We ran LAK on ThB6 (space group Pm-3m) (remark: doubtful: the k-mesh, or the interpolation on it, may be too coarse) and found that its electronic density of states near the Fermi level (within about 0.4 eV) is 0.245 states/eV per atom.
When rock-salt vanadium(IV) carbide is calculated with GGA-PBE, the electronic density of states near the Fermi level (within about 0.4 eV) is 0.552 states/eV per atom.
When Tl2CO (space group P3m1) is calculated with GGA-PBEsol, the electronic density of states near the Fermi level (within about 0.4 eV) is 0.208 states/eV per atom.
We ran optB88-vdW on a neutral B interstitial in rock-salt HfN (space group Fm-3m) (54-atom cell) and found that its electronic density of states near the Fermi level (within about 0.4 eV) is 0.261 states/eV per atom.
When TaNb5As6 (space group No. 187) is calculated with GGA-PBEsol, the electronic density of states near the Fermi level (within about 0.4 eV) is 0.270 states/eV per atom.
We ran GGA-PBE on neutral N_C in Ti2CN (space group No. 166) (simulation box of 28 atoms) and found that its electronic density of states near the Fermi level (within about 0.4 eV) is 0.326 states/eV per atom.
When Ti6C5N (space group No. 12) is calculated with GGA-PBE, the electronic density of states near the Fermi level (within about 0.4 eV) is 0.190 states/eV per atom.
When a neutral Sb-on-Sn antisite in Ag4In2SnSb (space group Pmm2) (32-atom cell) is calculated with r2SCAN+rVV10, the electronic density of states near the Fermi level (within about 0.4 eV) is 0.353 states/eV per atom.
We ran MS2 on ordered Hf0.5Zr0.5N (space group No. 123) and found that its electronic density of states near the Fermi level (within about 0.4 eV) is 0.307 states/eV per atom and its mixing energy relative to ZrN and HfN in the Fm-3m structure is 5.418 meV per atom.
We ran GGA-PBEsol on Pt2Pd2GeSi3 (space group No. 6) and found that its electronic density of states near the Fermi level (within about 0.4 eV) is 0.269 states/eV per atom.
We ran GGA-PBE on neutral H_i in 1T-platinum ditelluride (simulation box of 27 atoms) and found that its electronic density of states near the Fermi level (within about 0.4 eV) is 0.383 states/eV per atom.
When neutral Hf_Nb in HfZrNb2O8 (space group No. 89) (simulation box of 24 atoms) is calculated with AM05 (remark: doubtful), the electronic density of states near the Fermi level (within about 0.4 eV) is 0.441 states/eV per atom.
We ran GGA-PBE on ordered TiSi0.5Ge0.5 (space group No. 47) and found that its electronic density of states near the Fermi level (within about 0.4 eV) is 0.662 states/eV per atom.
We ran r²SCAN on neutral Vac_Fe in FeCoNi (space group No. 44) (simulation box of 27 atoms) and found that its electronic density of states near the Fermi level (within about 0.4 eV) is 0.816 states/eV per atom, its spin polarisation near the Fermi level is -66.23 % and its maximum local spin moment is 2.891 μB.
When a neutral C vacancy in KMo2AgC2 (space group P-6m2) (24-atom cell) is calculated with r2SCAN+rVV10, the electronic density of states near the Fermi level (within about 0.4 eV) is 0.607 states/eV per atom.
When neutral Ti_Ni in Ti2MoNi (space group No. 225) (simulation box of 32 atoms) is calculated with GGA-PBEsol, the electronic density of states near the Fermi level (within about 0.4 eV) is 0.763 states/eV per atom.
We ran GGA-PBEsol on ordered Ta0.25Nb0.75N (space group No. 42) and found that its electronic density of states near the Fermi level (within about 0.4 eV) is 0.114 states/eV per atom.
When a neutral C vacancy in Ge7C (space group P-43m) (32-atom cell) is calculated with GFN1-xTB (tight binding), the electronic density of states near the Fermi level (within about 0.4 eV) is 0.342 states/eV per atom.
We ran WC on HfTiN (space group No. 65) and found that its electronic density of states near the Fermi level (within about 0.4 eV) is 0.473 states/eV per atom.
When Ga3NPAs (space group No. 156) is calculated with GGA-PBEsol, the electronic density of states near the Fermi level (within about 0.4 eV) is 0.084 states/eV per atom.
We ran optB88-vdW on Re substituting for W in C15 HfW2 (space group Fd-3m) (1 in 16) and found that its electronic density of states near the Fermi level (within about 0.4 eV) is 0.450 states/eV per atom.
We ran GGA-PBE on Li3TlTeSe2 (space group No. 123) and found that its electronic density of states near the Fermi level (within about 0.4 eV) is 0.296 states/eV per atom.
When Ge_Al in fluorite-type Al2Cu (25% Ge substitution) is calculated with GGA-PBEsol, the electronic density of states near the Fermi level (within about 0.4 eV) is 0.268 states/eV per atom.
We ran GGA-PBEsol on ZrNi4Sn (space group No. 216) and found that its electronic density of states near the Fermi level (within about 0.4 eV) is 0.874 states/eV per atom.